DFT results

HSE predicts that In on Si's site next to interstitial Si in diamond cubic Si [Fd-3m] (charge 0, spin 1/2, about Cs symmetry, nucleus: Si with 4 Si at 2.35 to 2.40 Å, 2.73 Å from the atom with the most spin) (remark: probably depends on the cell's size) has a spin density integrated over the atom's Voronoi cell of 0.032 electrons, a p-projected spin magnetization within the atom's PAW sphere of -0.002 electrons and a d-orbital spin population in the atom's PAW sphere of 0.006 electrons.
PBEsol on HSE06 geometries gives the H_i-V_Si associate in 4H-SiC (4H polytype, charge 0, spin 3/2, on the hexagonal site of Si, about C3v symmetry, nucleus: Si with 4 C at 1.88 to 1.89 Å, 4.61 Å from the atom with the most spin, mean of 3 alike) (remark: a state with opposed spins is lower; not HSE06's ground state) a spin density integrated over the atom's Voronoi cell of 0.008 electrons.
DD-PBE0 on HSE06 geometries predicts that interstitial O next to interstitial O in α-quartz SiO2 [P3221] (charge -1, spin 1/2, about C1 symmetry, nucleus: Si with 4 O at 1.61 to 1.62 Å, 2.92 Å from the atom with the most spin) has a spin density integrated over the atom's Voronoi cell of 0.000 electrons.
r2SCAN on HSE06 geometries predicts that Y on Si's site in beta-Si3N4 [P63/m] (charge -2, spin 1/2, about Cs symmetry, nucleus: Si with 4 N at 1.70 to 1.74 Å, 5.29 Å from the atom with the most spin, mean of 2 alike) (remark: this charge is never the stable one) has a spin density integrated over the atom's Voronoi cell of 0.007 electrons.
HSE gives W on Hf's site in monoclinic HfO2 [P21/c] (charge 0, spin 1, about C1 symmetry, nucleus: Hf with 7 O at 2.04 to 2.25 Å, 3.4 Å from the atom with the most spin) a spin density integrated over the atom's Voronoi cell of 0.003 electrons and a d-orbital spin population in the atom's PAW sphere of 0.002 electrons.